compound & symmetry & case & theory & remark & result \\
\hline
Al2 La1 O6 Y1 & P4/mmm & at 1.5 GPa & DFT (PBEsol) & - & cell volume per atom 10.3 Å³ per atom \\
Nb3WO8 & Immm & at 20 GPa & DFT (PBEsol) & - & cell length a 5.515 angstrom; lattice constant b 6.835 angstrom; unit cell dimension c 6.852 angstrom; calculated density 7.593 g cm⁻³; mean nearest-neighbour distance 1.949 angstrom; shortest bond length from Nb to its first coordination sphere 1.947 angstrom \\
C3 N5 Nb8 & Pmmm & +1.5% biaxial strain in the (001) plane, other dimensions held & DFT (PBE) & doubtful & strain-induced change in total energy 9.729 meV atom⁻¹ \\
2H-SnS₂ & P-3m1 & -2.4% biaxial strain in the (0001) plane & r2SCAN+D3(BJ) & - & cell volume per atom 22.2 Å³ per atom \\